Simulation summary

Within r2SCAN with HSE06 band edges, the CrB2/H-terminated diamond(100) metal-semiconductor junction (remark: this method failed its lab check) is found to have an n-type SBH of 5.00 eV and a p-type SBH of 0.30 eV.

the MoIr3/SiGe(110) metal-semiconductor junction was studied in r2SCAN, where its interface energy equals 0.98 J m-2.

the PdCu/InAs(110) metal-semiconductor junction was studied in r2SCAN, where its interface energy equals 0.19 J m-2.

Within r2SCAN, interstitial hydrogen segregated at the PtSi(001)/Si(001) interface (incorporated dose: 0.84x10^14 at/cm2) (remark: another sort of site lies lower; the Fermi level reaches a band edge; an idealized interface; this method failed its lab check) is found to have an n-type Schottky barrier ΦBn of 0.73 eV and a valence-band Schottky barrier of 0.05 eV.

Within r2SCAN with HSE06 band edges, NbGe2 on 6H-SiC(0001) (remark: this method failed its lab check) is found to have an n-type SBH of 1.06 eV and a p-type SBH of 1.85 eV.

an YGe3(021) [Cmcm]/CaSnF6(01-12) [R-3] junction was studied in r2SCAN+rVV10 (remark: this method failed a lab check: work of separation), where its work of separation W_sep equals 0.49 J m-2.

the Ni3Ga/GaN(10-10) metal-semiconductor junction was studied in r2SCAN with HSE06 band edges (remark: this method failed its lab check), where its n-type SBH equals 1.44 eV and its p-type SBH equals 1.71 eV.

the SiC(10−10) (4H type)–Ag(111) interface was studied in r2SCAN+rVV10, where its film–substrate separation equals 1.83 Å.

Cmcm YSi(010) on P21/c Ba2Bi2O5(10-1) was studied in r2SCAN+rVV10, where its d_min (film–substrate) equals 2.07 Å and its interface dipole potential step ΔV equals 0.76 eV.

P213 CoSi(110) on Pnnm FeSe2(101) was studied in r2SCAN+rVV10 (remark: this method failed a lab check: work of separation), where its work of separation W_sep equals 1.25 J m-2.

Within r2SCAN+rVV10 with HSE06 band edges, the RuS2(100) [Pa-3]/BiOBr(001) [P4/nmm] heterojunction is found to have a valence band lineup (RuS2 measured from BiOBr) of 1.96 eV.

Within r2SCAN, Li in an interfacial interstitial site of the Ge-on-Si0.25Ge0.75(001) heterostructure (incorporated dose: 0.79x10^14 at/cm2) (remark: the alloy is an ordered stand-in) is found to have an E(solute at interface) − E(solute in bulk Si0.25Ge0.75) of 0.01 eV and an E(impurity at interface) − E(impurity in bulk Ge) of 0.00 eV.